Computed values

With r2SCAN+rVV10, we obtain for an I atom (bonded to Si) of intact adsorbed SiH2I2 on non-crystalline Al2O3 carrying 7.2 fluorine atoms per nm² of surface (at a coverage of 0.90/nm²) (remark: one small patch, and a learned potential made the glass; the surface is metastable, as it has a lower form) a bond length I-Si of 2.42 Å and a height above the adsorbate-free surface's top heavy atom of 1.0 Å.

Calculations on an I atom (bonded to Si of the surface) of reacted SiH2I2 (split into H2ISi (on Ge) and I (on Si)) on Si0.5Ge0.5(100) with all dimers as OH–Si–Ge–H, alternating in orientation along the row (at a coverage of 0.82/nm²) with r2SCAN+rVV10 (remark: one random arrangement of the alloy; other products may be lower) yield a bond length I-Si (to the surface) of 2.49 Å and a height above the adsorbate-free surface's top heavy atom of 0.5 Å.